AlFeLa₂O₆ (space group I4/m, tetragonal), neutral point defect Vac_{Fe}, pure-element reservoirs, 40-atom supercell | r2SCAN (remark: not the ground state; doubtful) | defect formation energy 5.89 eV